First-principles data

Rh2LaAs2 (space group #129), +1.5% (001) biaxial strain
functional: PET-OMAD-S (machine-learned potential)
strain energy: 3.770 meV/atom
avg. in-plane stress (+ = tension): 1.951 GPa

GaBP2 (space group #160), -1% uniaxial deformation along [0001]
functional: DFT (PBEsol)
strain energy: 1.316 meV/atom
longitudinal stress in uniaxial tension (+) or compression (−): -2.647 GPa

ordered Ta0.5Nb0.5As (space group #44), (100) biaxial strain, ε∥ = +2.4%, ε⊥ = 0
functional: DFT (PBEsol)
strain energy: 22.54 meV/atom
avg. in-plane stress (+ = tension): 8.617 GPa

Ga3AlIn4N7P (space group #6), +4.5% (001) biaxial strain
functional: PET-MAD-S 1.6 (machine-learned potential)
strain energy: 39.74 meV/atom
avg. in-plane stress (+ = tension): 9.631 GPa

CoNiSi2 (space group Pmn21), +1% biaxial strain in the (100) plane
functional: PET-OMat-S (machine-learned potential)
strain energy: 1.171 meV/atom
avg. in-plane stress (+ = tension): 1.695 GPa

Ti3ScC4 (space group #65), +1.5% (010) biaxial strain
functional: PET-MAD-S 1.6 (machine-learned potential)
strain energy: 7.329 meV/atom
avg. in-plane stress (+ = tension): 6.967 GPa

TlRbYb2S2Se2 (space group #160), (0001) biaxial strain, ε∥ = -3.6%, ε⊥ = 0
functional: PET-OMat-S (machine-learned potential)
strain energy: 24.71 meV/atom
avg. in-plane stress (+ = tension): -4.253 GPa

ordered Zr0.5Ti0.5O2 (space group #12), -1% (001) biaxial strain
functional: rigid-ion Morse (force field)
strain energy: 3.000 meV/atom
avg. in-plane stress (+ = tension): -3.803 GPa

fcc Pt, +2.4% (111) biaxial strain
functional: MEAM (force field)
strain energy: 16.47 meV/atom
avg. in-plane stress (+ = tension): 6.931 GPa

BiSbS3 (space group #5), +1% (001) biaxial strain
functional: CHGNet 0.3.0 (machine-learned potential)
strain energy: 0.616 meV/atom
avg. in-plane stress (+ = tension): 0.086 GPa

ordered Sn0.25Si0.75O2 (space group #65), +2.4% uniaxial deformation along [100]
functional: SCAN
strain energy: 7.113 meV/atom
longitudinal stress in uniaxial tension (+) or compression (−): 11.05 GPa

4H-SiC, (0001) biaxial strain, ε∥ = +1.5%, ε⊥ = 0
functional: Vashishta (force field)
strain energy: 7.463 meV/atom
avg. in-plane stress (+ = tension): 7.308 GPa

HgClI (space group #115), sheared by +4.5% between the [100] and [001] axes
functional: PET-OMat-S+D3(BJ) (machine-learned potential)
strain energy: 0.550 meV/atom
tangential stress: 0.192 GPa

Ta2ScLuO8 (space group #3), -1% uniaxial deformation along [001]
functional: DFT (PBEsol)
strain energy: 0.801 meV/atom
longitudinal stress in uniaxial tension (+) or compression (−): -2.119 GPa

PtNi3Si4 (space group Pmc21), -2% uniaxial strain along [100]
functional: DFT (PBE)
remark: doubtful
strain energy: 2.241 meV/atom

IrTbSi2 (space group #71), -3% uniaxial deformation along [100]
functional: PET-OMat-S (machine-learned potential)
strain energy: 8.538 meV/atom
longitudinal stress in uniaxial tension (+) or compression (−): -4.895 GPa

Si6Ge3CSn2 (space group #8), -2.25% (001) biaxial strain
functional: GFN1-xTB (tight binding)
strain energy: 7.437 meV/atom
avg. in-plane stress (+ = tension): -1.571 GPa

ordered Ge1.5Si1.5N4 (space group #174), -1% (0001) biaxial strain
functional: DFT (PBE)
strain energy: 3.231 meV/atom
avg. in-plane stress (+ = tension): -4.497 GPa

GeSi2 (space group #119), +1% (001) biaxial strain
functional: SCAN
strain energy: 2.172 meV/atom
avg. in-plane stress (+ = tension): 1.683 GPa

Sn5Ge3Si4 (space group #156), -4.5% uniaxial deformation along [1-100]
functional: GFN1-xTB (tight binding)
strain energy: 9.407 meV/atom
longitudinal stress in uniaxial tension (+) or compression (−): -2.360 GPa

FeSi-type SnRh, +1% strain along the [110] axis, no transverse cell relaxation
functional: r2SCAN meta-GGA
strain energy: 1.135 meV/atom
longitudinal stress in uniaxial tension (+) or compression (−): 2.342 GPa

ordered W0.5Mo0.5SSe (space group #156), -4.5% (0001) biaxial strain
functional: DFT-LDA
strain energy: 70.17 meV/atom
avg. in-plane stress (+ = tension): -14.91 GPa

ordered Cd0.5Hg0.5Te (space group #156), -1% uniaxial deformation along [11-20]
functional: Stillinger-Weber (force field)
strain energy: 0.502 meV/atom
longitudinal stress in uniaxial tension (+) or compression (−): -0.482 GPa

ordered In0.5Ga0.5Sb (space group #156), -1% (0001) biaxial strain
functional: DFT-LDA
strain energy: 2.052 meV/atom
avg. in-plane stress (+ = tension): -1.099 GPa

stannite-type SnZnCu2Se4, +1.6% (001) biaxial strain
functional: DFT-LDA
strain energy: 2.511 meV/atom
avg. in-plane stress (+ = tension): 1.161 GPa

TlCu2Te2 (space group #139), (001) biaxial strain, ε∥ = +1%, ε⊥ = 0
functional: PET-MAD-S 1.6 (machine-learned potential)
strain energy: 1.178 meV/atom
avg. in-plane stress (+ = tension): 0.744 GPa

ZrWMo (space group Imma), +1% biaxial strain in the (001) plane, other dimensions held
functional: MACE-MPA-0 (machine-learned potential)
strain energy: 4.853 meV/atom
avg. in-plane stress (+ = tension): 4.094 GPa

MoS2, sheet, +2% uniaxial strain along a shortest lattice vector
functional: GFN1-xTB (tight binding)
strain energy: 2.902 meV/atom
uniaxial stress (tension positive): 1.460 N/m

rutile SnO2 (space group #136), +1% (001) biaxial strain
functional: rigid-ion Morse (force field)
strain energy: 3.011 meV/atom
avg. in-plane stress (+ = tension): 3.958 GPa

K2ClBr (space group R-3m), -0.5% biaxial strain in the (0001) plane
functional: MACE-MPA-0 (machine-learned potential)
strain energy: 0.143 meV/atom
avg. in-plane stress (+ = tension): -0.132 GPa

ordered Ga0.875Al0.125P (space group #156), (0001) biaxial strain, ε∥ = -3%, ε⊥ = 0
functional: GFN1-xTB (tight binding)
strain energy: 23.12 meV/atom
avg. in-plane stress (+ = tension): -5.935 GPa

AlMg10As (space group #38), -2.4% uniaxial deformation along [010]
functional: MACE-MPA-0 (machine-learned potential)
strain energy: 1.308 meV/atom
longitudinal stress in uniaxial tension (+) or compression (−): -0.882 GPa